First-principles data

Formula; Space group; System; Method; Remark; ⁹⁹Tc HFC tensor principal component closest to zero [MHz]; ⁹⁹Tc principal hyperfine coupling constant of intermediate magnitude [MHz]; ⁹⁹Tc HFC tensor principal component (largest in magnitude) [MHz]; Core-electron part of the hyperfine constant A_iso(⁹⁹Tc) [MHz]
diamond cubic Si; Fd-3m; Tc on Si's site, charge +1, spin 1, about Td symmetry, nucleus: Tc with 4 Si at 2.41 to 2.42 Å, part of the defect and with the most spin; HSE06; "transition-metal guests' couplings missed their lab check; not fully relaxed; the orbital term is left out, and may be large"; -154; -154; -154; -70.7